DFT results

Within DFT (r2SCAN), Li₄RaN₂ (I4₁/amd, no. 141) is found to have a shortest Li–N bond length of 1.94 angstrom and a shortest Ra–N bond length of 2.86 angstrom.
Within r2SCAN+rVV10, K₂AcNpS₄ (P2/m, no. 10) is found to have a shortest Np–S bond length of 2.85 angstrom, a shortest Ac–S bond length of 2.97 angstrom and a shortest K–S bond length of 3.19 angstrom.
Within DFT (r2SCAN), MoMn3Pt12 (P4/mmm) is found to have a shortest Mn–Pt bond length of 2.73 angstrom, a shortest Mo–Pt bond length of 2.75 angstrom and a first-neighbor distance r(Pt–Pt) of 2.75 angstrom.
LaMg₉Zn₃ (C2/m, no. 12) was studied in DFT (r2SCAN), where its shortest Mg–Zn bond length equals 2.79 angstrom, its first-neighbor distance r(Zn–Zn) equals 2.79 angstrom and its shortest La–Mg bond length equals 3.47 angstrom.
LaAgGa2Al (I-4m2) was studied in DFT (r2SCAN), where its first-neighbor distance r(Ga–Ga) equals 2.49 angstrom, its shortest Ag–Ga bond length equals 2.63 angstrom, its shortest Ga–Al bond length equals 2.63 angstrom and its shortest La–Ga bond length equals 3.29 angstrom.
Within r2SCAN+rVV10, Ba₂CaO₂I₂ (I4/mmm, no. 139) is found to have a shortest Ca–O bond length of 2.28 angstrom, a shortest Ba–O bond length of 2.84 angstrom and a shortest Ca–I bond length of 3.24 angstrom.
SnP₄O₁₂ (C2/c, no. 15) was studied in DFT (r2SCAN), where its shortest P–O bond length equals 1.44 angstrom and its shortest Sn–O bond length equals 2.02 angstrom.
KTbSiS₄ (P2₁, no. 4) was studied in r2SCAN+rVV10, where its shortest Si–S bond length equals 2.09 angstrom, its shortest Tb–S bond length equals 2.78 angstrom and its shortest K–S bond length equals 3.17 angstrom.
C₆H₁₀Cl₆O₂ (P2₁/c, no. 14) was studied in r2SCAN+rVV10, where its shortest C–H bond length equals 1.09 angstrom, its shortest C–O bond length equals 1.43 angstrom and its shortest C–Cl bond length equals 1.77 angstrom.
Rb₂K₂ZnSb₂ (R3̄m, no. 166) was studied in r2SCAN+rVV10, where its shortest Zn–Sb bond length equals 2.46 angstrom, its shortest K–Sb bond length equals 3.66 angstrom and its shortest Rb–Sb bond length equals 3.68 angstrom.
LiCaSbCl₆ (P3̄1c, no. 163) was studied in r2SCAN+rVV10, where its shortest Li–Cl bond length equals 2.56 angstrom, its shortest Sb–Cl bond length equals 2.67 angstrom and its shortest Ca–Cl bond length equals 2.72 angstrom.
C₃₀H₃₀Dy₂N₂O₁₆ (P1̄, no. 2) was studied in r2SCAN+rVV10, where its shortest H–O bond length equals 0.98 angstrom, its shortest H–C bond length equals 1.08 angstrom, its shortest C–O bond length equals 1.25 angstrom, its shortest N–C bond length equals 1.32 angstrom, its first-neighbor distance r(C–C) equals 1.38 angstrom and its shortest Dy–O bond length equals 2.32 angstrom.
Within r2SCAN+U, CsTlNpF₆ (P312, no. 149) is found to have a shortest Np–F bond length of 2.18 angstrom, a shortest Tl–F bond length of 2.78 angstrom and a shortest Cs–F bond length of 3.03 angstrom.
ScZrRu2 (Fm-3m) was studied in DFT (r2SCAN), where its shortest Sc–Ru bond length equals 2.79 angstrom and its shortest Zr–Ru bond length equals 2.79 angstrom.
Within r2SCAN+rVV10, BaCa₂F (Fd3̄m, no. 227) is found to have a shortest Ca–F bond length of 2.31 angstrom and a shortest Ba–Ca bond length of 4.43 angstrom.
K₂Mg₂InCl₇ (I4/mmm, no. 139) was studied in r2SCAN+rVV10, where its shortest Mg–Cl bond length equals 2.45 angstrom, its shortest K–Cl bond length equals 3.06 angstrom and its shortest In–Cl bond length equals 3.47 angstrom.
La₂MnIr₂ (Immm, no. 71) was studied in DFT (r2SCAN), where its shortest Mn–Ir bond length equals 2.60 angstrom and its shortest La–Ir bond length equals 3.06 angstrom.
Within r2SCAN+rVV10, Ba₂SrAs₂ (P2₁/c, no. 14) is found to have a shortest Sr–As bond length of 2.97 angstrom and a shortest Ba–As bond length of 3.24 angstrom.
Within DFT (r2SCAN), BaLa₃Ir (C2/m, no. 12) is found to have a shortest La–Ir bond length of 2.79 angstrom and a shortest Ba–La bond length of 4.14 angstrom.
CuCdPtO₄ (Imma, no. 74) was studied in r2SCAN+U, where its shortest Cu–O bond length equals 1.99 angstrom, its shortest Pt–O bond length equals 2.02 angstrom and its shortest Cd–O bond length equals 2.17 angstrom.
K₃Cu₂CrCl₉ (P3̄m1, no. 164) was studied in r2SCAN+U, where its shortest Cu–Cl bond length equals 2.36 angstrom, its shortest Cr–Cl bond length equals 2.37 angstrom and its shortest K–Cl bond length equals 3.40 angstrom.
Within r2SCAN+rVV10, PtSnBi3 (C2/m) is found to have a shortest Pt–Sn bond length of 2.67 angstrom and a shortest Pt–Bi bond length of 2.81 angstrom.
Within DFT (r2SCAN), KSrNb₂O₆F (Immm, no. 71) is found to have a shortest Nb–O bond length of 1.76 angstrom, a shortest Nb–F bond length of 2.41 angstrom, a shortest Sr–F bond length of 2.63 angstrom, a shortest Sr–O bond length of 2.63 angstrom and a shortest K–O bond length of 2.76 angstrom.
Within r2SCAN+rVV10, Na3GaBr4 (Cmmm) is found to have a shortest Na–Br bond length of 2.93 angstrom and a shortest Ga–Br bond length of 3.07 angstrom.